formula, symmetry, theory, ΔEf [eV/atom]
ScFeCo2, R-3m, DFT (r2SCAN), -0.23